Calculated properties

MgCd3Se3Te (11-20) in No. 156 (10.9 Å thick film) was studied in HISS, where its electron affinity equals 3.8 eV.
Within r2SCAN+rVV10, KRhSe2 (10-10) in No. 164 (9.9 Å thick film) is found to have an electron affinity of 3.8 eV.
Within PBEsol, a sheet of Ge2Si10H3 (with Br for the outermost H) is found to have an electron affinity of 4.7 eV.
A thin film exposing the (010) face of ScAsTe (slab thickness of about 8 Å, surface indexed in the ordered cell) was studied in r2SCAN, where its electron affinity equals 4.4 eV.
Within HISS+SOC, TlCu3Se2 (100) in No. 12 (13.8 Å thick film) is found to have an electron affinity of 3.5 eV.
Within r2SCAN+rVV10, NiV2O6 (001) in No. 15 (5.3 Å thick film) is found to have an electron affinity of 6.4 eV.
Within r2SCAN+D3(BJ), a 2D form of InGeTe in No. 166 (layer number N = 1) is found to have an electron affinity of 4.9 eV.
InAl3As2Sb2 (11-20) in No. 156 (8.5 Å thick film) was studied in r2SCAN, where its electron affinity equals 3.7 eV.
In2F3 (010) in No. 12 (4.3 Å thick film) was studied in r2SCAN, where its electron affinity equals 3.5 eV.
The (100) surface of YSc4AlN6 in C2/m (9.5 Å film) was studied in mTASK, where its electron affinity equals 1.1 eV.
Within EV93, a 2D form of Nb2W2O11 in No. 166 (2 ML) is found to have an electron affinity of 6.0 eV.
Within PBEsol, BaSrSbI (11-20) in No. 160 (9.8 Å thick film) is found to have an electron affinity of 2.5 eV.
The (100) surface of CdZn4SSe4 in I-4m2 (6.0 Å film) was studied in LDA, where its electron affinity equals 4.1 eV.
Within LDA, the (010) surface of Mg2TaN3 in C2/m (9.2 Å film) is found to have an electron affinity of 4.1 eV.
CdSn4Se5 (100) in No. 87 (14.0 Å thick film) was studied in HSE06, where its electron affinity equals 3.7 eV.
Within HSE06, the (001) surface of TlMnCl3 in Pnma (14.4 Å film) is found to have an electron affinity of 3.3 eV.
Within MS0, the (11-20) surface of NaLi2LaP2 in P-3m1 (8.6 Å film) is found to have an electron affinity of 2.3 eV.
Within rVV10, a 2D form of HfZrSSe3 in No. 8 (3 ML) (remark: doubtful) is found to have an electron affinity of 5.3 eV.
Within HSE06, RhAsS (001) in No. 198 (11.5 Å thick film) is found to have an electron affinity of 4.5 eV.
Within HLE17, tellurium on the selenium site (Te_Se) (site 1 of 2) in a sheet of ordered GeS0.25Se0.75 (x_Te = 8.33%) is found to have an electron affinity of 4.1 eV.
A 2D form of As2S2Se in No. 14 (layer number N = 1) was studied in rMGGAC, where its electron affinity equals 3.3 eV.
A 2D form of HfTeSe4 was studied in TASK, where its electron affinity equals 4.2 eV.
chalcopyrite CuGaSe2 (110) in No. 122 (5.9 Å thick film) was studied in HSE06, where its electron affinity equals 4.5 eV. Measurements on CuGaSe2 (I-42d) find an electron affinity of 4 eV.
A 2D form of Hf4TiSSe9 in No. 8 (2 ML) was studied in r2SCAN+D3(BJ), where its electron affinity equals 5.4 eV.
HgZn2SSe2 (100) in No. 119 (4.0 Å thick film) was studied in TASK, where its electron affinity equals 2.9 eV.
MgAl2GeN4 (100) in No. 121 (11.3 Å thick film) was studied in LDA, where its electron affinity equals 6.1 eV.
A thin film exposing the (11-20) face of KIrS2 (slab thickness of about 11 Å, surface indexed in the ordered cell) was studied in PBEsol, where its electron affinity equals 3.0 eV.
Within HSE06, a thin film exposing the (001) face of RbNaCdO2 (slab thickness of about 7 Å, surface indexed in the ordered cell) is found to have an electron affinity of 1.8 eV.
Within HSE06, RbCoBiCl6 (11-20) in No. 149 (6.7 Å thick film) is found to have an electron affinity of 3.5 eV.
IrSbTe (001) in No. 198 (6.4 Å thick film) was studied in r2SCAN, where its electron affinity equals 4.5 eV.
Within r2SCAN+D3(BJ), the (010) surface of SrMgZn2F8 in Cmmm (10.6 Å film) is found to have an electron affinity of 2.6 eV.
A thin film exposing the (11-20) face of KZnP (thickness: approx. 10 Å, indexing: ordered cell, substitution: Na for outermost K) was studied in HISS, where its electron affinity equals 2.2 eV.